DFT results

| Formula | Space group | Case | Functional | Result |
|---|---|---|---|---|
| ScZnIn₂ | P4/mmm | Zn 2p3/2 core electrons | DFT-HSE06 | binding energy EB (EF = 0) 1018.87 eV |
| C15 LaRh2 | Fd-3m | La 3d5/2 core level | DFT-HSE06 | binding energy EB (EF = 0) 826.58 eV |
| TiRu₃O₈ | Immm | Ru 3d core electrons, reference: ruthenium, in space group 194 | DFT-r2SCAN | binding energy EB (EF = 0) 280.79 eV; core-level binding energy shift 0.79 eV; initial-state core-level shift 1.04 eV; final-state part of the XPS binding energy shift -0.24 eV |
| AlB2-type TaB₂ | P6/mmm | Ta 4f7/2 core electrons | DFT-HSE06 | binding energy EB (EF = 0) 23.52 eV |
| ZrGe | Pnma | Zr 3d5/2 core electrons | DFT-HSE06 | binding energy EB (EF = 0) 178.48 eV |
| PdSn | Pnma | Sn 3d core electrons, reference: white tin, in space group 141 | DFT-r2SCAN | binding energy EB (EF = 0) 485.10 eV; core-level binding energy shift 0.20 eV; initial-state core-level shift 0.06 eV; final-state part of the XPS binding energy shift 0.15 eV |
| Y₂IrPtSi₄ | Amm2 | Y 3d5/2 core electrons | DFT-HSE06 | binding energy EB (EF = 0) 155.28 eV |
| AlTi7N8 | Fm-3m | Al 2p3/2 core level | DFT-HSE06 | binding energy EB (EF = 0) 74.68 eV |